(10-11) SrMn₂F₆ surface (space group P-31m, #162); HSE06, as a correction to r2SCAN+U+rVV10; IP_HSE06 6.61 eV; depth of the HSE06 conduction band edge below the vacuum level at the most stable surface 1.95 eV
(110) Ag₂ZnSiSeS₃ surface (space group Cm, #8); HSE06, as a correction to r2SCAN+rVV10 (remark: from the mean of two faces 0.6 eV apart; about 0.7 eV more on a face of like energy); IP_HSE06 6.09 eV; E_vac − E_C (HSE06) 4.04 eV
baddeleyite (zirconium(IV) oxide), (11-1) facet; HSE06, as a correction to r2SCAN; IP_HSE06 7.83 eV; E_vac − E_C (HSE06) 2.62 eV; vs experiment: ZrO2 (phase not stated): electron affinity = 2.07 eV
(011) Ge(TeO₃)₂ surface (space group P2₁/c, #14), atoms: as cut; HSE06, as a correction to r2SCAN+rVV10; IP_HSE06 10.61 eV; E_vac − E_C (HSE06) 5.33 eV
(010) monoclinic gallium sesquiselenide surface, atoms: as cut; HSE06, as a correction to r2SCAN+rVV10; IP_HSE06 5.69 eV; E_vac − E_C (HSE06) 3.75 eV
Cu3PSe3S (space group Cm), (110) surface; HSE06, as a correction to r2SCAN+rVV10; IP_HSE06 5.06 eV; E_vac − E_C (HSE06) 3.93 eV
(100) LiInSnSe₄ surface (space group I-4, #82); HSE06, as a correction to r2SCAN+rVV10 (remark: about 0.4 eV less on a face of like energy); IP_HSE06 7.04 eV; E_vac − E_C (HSE06) 4.74 eV
Cd2NiTeO6 (space group P21/c), (011) surface; HSE06, as a correction to r2SCAN+rVV10 (remark: about 1.3 eV more on a face of like energy); IP_HSE06 6.79 eV; depth of the HSE06 conduction band edge below the vacuum level at the most stable surface 3.90 eV
Cs3BP2 (space group C2/c), (11-1) surface; HSE06, as a correction to r2SCAN+rVV10 (remark: about 0.7 eV less on a face of like energy); IP_HSE06 3.08 eV; E_vac − E_C (HSE06) 0.55 eV
manganese bismuth selenide (Bi₂MnSe₄) (space group C2/m, #12), (001) facet; HSE06, as a correction to r2SCAN+rVV10; IP_HSE06 5.14 eV; E_vac − E_C (HSE06) 3.68 eV
(010) orthorhombic perovskite calcium zirconium trioxide surface; HSE06, as a correction to r2SCAN (remark: from the mean of two faces 1.3 eV apart; about 1.2 eV more on a face of like energy); IP_HSE06 6.35 eV; E_vac − E_C (HSE06) 0.70 eV
(001) MgAlSiN₃ surface (space group P2₁, #4); HSE06, as a correction to r2SCAN+rVV10 (remark: about 0.5 eV more on a face of like energy); IP_HSE06 5.56 eV; depth of the HSE06 conduction band edge below the vacuum level at the most stable surface -0.23 eV
(0001) HgAl₂S₂ surface (space group R-3m, #166); HSE06, as a correction to r2SCAN+rVV10; IP_HSE06 5.37 eV; depth of the HSE06 conduction band edge below the vacuum level at the most stable surface 4.28 eV
(01-12) PdZrF₆ surface (space group R-3, #148); HSE06, as a correction to r2SCAN+rVV10; IP_HSE06 9.44 eV; depth of the HSE06 conduction band edge below the vacuum level at the most stable surface 5.10 eV
(121) perovskite thulium cobaltite surface; HSE06, as a correction to r2SCAN+rVV10 (remark: 4f levels left out); IP_HSE06 7.76 eV; depth of the HSE06 conduction band edge below the vacuum level at the most stable surface 4.52 eV
TbAgSe2 (space group I41md), (100) surface; HSE06, as a correction to r2SCAN+rVV10 (remark: a learned potential puts a cut that couldn't be used 0.10 J/m² lower; the crystal distorts in a learned potential; 4f levels left out); IP_HSE06 4.49 eV; E_vac − E_C (HSE06) 3.05 eV